Simulation summary

Within PBE+D3(BJ), W2Mo2S7Se (Pm) is found to have a hole effective mass (harmonic mean over directions) of 0.719 m_e.